Computed values

DFT-PBEsol gives cubic F6 He2 Mg1 Ti1 in Fm-3m, no. 225 (remark: doubtful) a reciprocal of the direction-averaged inverse hole effective mass of 3.069 m₀.
PBEsol+U predicts that tetragonal Au1 Cu2 Se4 V1 in P-42m, no. 111 has a reciprocal of the direction-averaged inverse hole effective mass of 0.511 m₀.